| crystal | space group | theory | result |
|---|---|---|---|
| Y4NiMn3O12 | P-1 | r2SCAN+U | occupation n_4d per Y atom 1.2; centre of gravity of the occupied Y 4d states with respect to the top of the valence band -4.40 eV; occupation n_3d per Ni atom 8.2; centre of gravity of the occupied Ni 3d states with respect to the top of the valence band -4.07 eV; occupation n_3d per Mn atom 4.9; centre of gravity of the occupied Mn 3d states with respect to the top of the valence band -4.54 eV |
| C6H8MnO4S2 | No. 18 | r2SCAN+rVV10 | occupation n_3d per Mn atom 5.2; centre of gravity of the occupied Mn 3d states with respect to the top of the valence band -1.84 eV; occupation n_1s per H atom 0.6; centre of gravity of the occupied H 1s states with respect to the top of the valence band -6.71 eV; occupation n_2p per C atom 2.5; centre of gravity of the occupied C 2p states with respect to the top of the valence band -6.71 eV |